DFT results

Calculations on the reaction SiCl2N(C(CH3)(NCH3))(CH3)* → Me-amd* + SiCl2* on Sc/Si-terminated ScSi(010) (axes c < a < b) (Me-amd: N,N'-dimethylacetamidinate) with harmonic transition-state theory on RPBE//rev-vdW-DF2 (remark: the program warned about an electronic state; further bonds break past the saddle) yield a log10(kf/s⁻¹) at 200 °C of 10.9, a log10(kf/s⁻¹) at 300 °C of 11.2, a log10(kf/s⁻¹) at 400 °C of 11.5 and a 300 °C reverse rate constant per site at unit coverages, log10(k/s⁻¹) of 0.1.

With DFT (PBEsol), we obtain for diffusion of interstitial Mo in diamond cubic silicon (path: the lowest for long-range travel, charge 0) (remark: a change of spin could lower the barrier; the same calculation in r2SCAN missed its lab check) a lowest eigenvalue of the saddle-point elastic dipole tensor relative to the orientation-averaged ground state (positive for lattice expansion) of 6.0 eV, a middle eigenvalue of ΔP = P_saddle − ⟨P_ground state⟩, with ⟨ ⟩ the average over orientations (positive for lattice expansion) of 9.6 eV and a max. principal value of the migration dipole tensor, transition state minus orientational average of the ground state (> 0 for expansion) of 10.5 eV.

Calculations on the reaction [C3H8N]* + Hf(NMe2)4 → NMe2* + [C3H8N]Hf(NMe2)3* (Hf(NMe2)4 = tetrakis(dimethylamido)hafnium) at a full inhibitor layer of trimethylamine (bound by NMe3 → C3H8N* + ½ H2; 3.2 per nm²) on bare ruthenium(0001) (A = 1.57 nm², P = 10 Pa) with transition-state theory on rev-vdW-DF2//r²SCAN+rVV10 (remark: not checked against measurements; from a constrained structure, not a true saddle; the product can fall back, so it assumes a further step that takes 1 s; the true top may be higher; with estimated vibrations) yield a log10(r_net / s⁻¹) per site at 150 °C, competing reactions neglected of -29.0, a log10(r_net / s⁻¹) per site at 250 °C, competing reactions neglected of -27.3 and a log10(r_net / s⁻¹) per site at 350 °C, competing reactions neglected of -26.1.

With spin-polarized r²SCAN+rVV10 on geometries relaxed without spin, we obtain for the short-circuited ZrN(111)/Pca2_1-ZrO2(001)/ZrN(111) heterostructure with each electrode terminated by its Zr plane (thickness: 8 cation planes, electrodes: ZrN (B1) strained to the film, model: abrupt single-domain, P reference: cubic fluorite) (remark: the same calculation in r2SCAN+rVV10 missed its lab check; the electrode is strained by up to 6.2%; a band edge is near the Fermi level in r2SCAN+rVV10, so carriers may spill into the film; includes any change in the interface's bonding) an electron barrier change ΔΦn upon polarization switching (away from the electrode minus toward it) of 0.37 eV.

Calculations on the reaction WF6 → WF5* + F* (with one of the surface's OH pulled off it and onto the W in the product's settled form, so that the unit has no bond to the surface) on Cu2O(100) with 5.6×10¹⁴ cm⁻² bridging OH (copper native oxide model) (surface cell area 1.43 nm²) with rev-vdW-DF2//r²SCAN+rVV10 (remark: r2SCAN+rVV10 missed its lab check on barriers; a lower path may exist) yield an Ea from the adsorbed state of 0.75 eV and an ETS relative to the separated reactants of 0.30 eV.

With r²SCAN molecular dynamics, we obtain for the recoil ejection of Mo from the surface of bare Mo(211) slab (one recoil event of 7.444 eV, momentum normal to the surface and toward the vacuum, outermost Mo held to the surface by 8 Mo–Mo bonds, 0.97 nm² cell at 0 K) a height gained by the molybdenum atom after 160.73 fs of 3.51 Å and a height gained by the molybdenum atom after 208.73 fs of 4.04 Å.

With HSE06 on r²SCAN geometries, we obtain for an H atom (neighbours Zn at 1.71 Å (which has 3 O), Zn at 1.85 Å (4 O); nearest O at 2.50 and 2.57 Å) with the most spin in its sphere at interstitial H (charge 0; as H on metal; nearest metals Zn at 1.7 Å, Zn at 1.9 Å, In at 2.7 Å, Ga at 2.9 Å and Ga at 3.1 Å) in amorphous InGaZnO4 (cooled at 270 K/ps) (remark: a learned potential made the glass; the structure isn't a minimum in HSE06; this form is never the stable one in HSE06) an isotropic ¹H HFCC of 777 MHz, a principal hyperfine parameter Aii of ¹H (smallest in magnitude) of 773 MHz, a ¹H HFCC (intermediate-magnitude principal component) of 776 MHz and a largest-magnitude eigenvalue of the ¹H hyperfine matrix of 780 MHz.

Calculations on the H–Cr pair (neutral atoms, isolated) (b = 0 trajectory on the lowest electronic state found, as a function of relative translational energy) with scalar-relativistic ωB97M-V (remark: not checked against measurements) yield a minimum internuclear distance at a collision energy of 1000 eV of 0.1474 Å and a minimum internuclear distance at a collision energy of 3000 eV of 0.0715 Å.